First-principles data

With PET-OMat-S (machine-learned potential), we obtain for SrAg2P (I-4m2) a volume per atom of 24.4 A^3/atom.

With HSE06, we obtain for monoclinic Ba2Ag2S2Se (C2/m) (+1.5% biaxial strain in the (001) plane) (remark: without LO-TO splitting) a maximum zone-center phonon frequency (no LO-TO splitting) of 220 cm^-1.

With TM, we obtain for monoclinic ordered PtTeS0.25Se0.75 (Cm) (remark: doubtful: it includes the strain energy of another functional's geometry) a formation enthalpy of -0.31 eV atom⁻¹.

With PBEsol+DMFT, we obtain for LaNiSi2 (R-3m) (on the lattice of SrNiSi2) a max. long-lived d moment (PM state) of 0.027 μ_B, an instantaneous d-shell moment (maximum over sites) of 0.961 μ_B and an effective mass enhancement of 1.043.

Calculations on RhSn2 (I4/mcm) (+2% biaxial strain in the (001) plane) with PBEsol (remark: doubtful) yield a strain energy Es of 11.17 meV per atom.

As measured, unstrained CrSi2 (C40, P6222) has a band gap of 0.35 eV (single crystal). With HSE06, we obtain for C40 CrSi2 (P6222) (-1% biaxial strain in the (0001) plane) a calculated band gap of 1.40 eV.

With HSEsol, we obtain for cubic BNbO4 (F-43m) (+2% biaxial strain in the (001) plane, other dimensions held) a calculated min. direct gap of 6.017 eV.

With PBEsol, we obtain for monoclinic MgAgSe2O6 (C2/m) an elastic Debye temperature θD of 290.1 K.